Computed values

## testibiopalladite (PdSbTe)
RPBE results
remark: on (100)
double layer's capacitance in RPBE: 14.9 μF/cm²
potential of zero charge in RPBE: -0.23 V

## Rh3Te4 [C2/m]
RPBE results
remark: on (20−1)
double layer's capacitance in RPBE: 12.8 μF/cm²
potential of zero charge in RPBE: -0.21 V

## Mn3Co4Ge [I4/mmm]
RPBE results
remark: on (001)
double layer's capacitance in RPBE: 18.3 μF/cm²
potential of zero charge in RPBE: -0.99 V

## Co9Ge4B2 [I-42m]
RPBE results
remark: on (110)
double layer's capacitance in RPBE: 16.0 μF/cm²
potential of zero charge in RPBE: -0.01 V

## Pd7Ag2 [P-31m]
RPBE results
remark: on (0001)
double layer's capacitance in RPBE: 15.7 μF/cm²
potential of zero charge in RPBE: 0.15 V

## CoNi3Si4 [P21/m]
RPBE results
remark: on (012)
double layer's capacitance in RPBE: 16.0 μF/cm²
potential of zero charge in RPBE: -0.12 V

## HfMn6Sn6 [P6/mmm]
RPBE results
remark: on (0001)
double layer's capacitance in RPBE: 16.4 μF/cm²
potential of zero charge in RPBE: -0.40 V

## Co4GaGe3 [R3]
RPBE results
remark: on (11−20)
double layer's capacitance in RPBE: 14.8 μF/cm²
potential of zero charge in RPBE: 0.02 V

## Bi3Se4 [R-3m]
RPBE results
remark: on (0001)
double layer's capacitance in RPBE: 12.5 μF/cm²
potential of zero charge in RPBE: -0.36 V

## InSn3Bi [P21/m]
RPBE results
remark: on (101)
double layer's capacitance in RPBE: 16.8 μF/cm²
potential of zero charge in RPBE: -0.84 V

## Bi2InTe4 [R-3m]
RPBE results
remark: on (0001)
double layer's capacitance in RPBE: 13.6 μF/cm²
potential of zero charge in RPBE: -0.17 V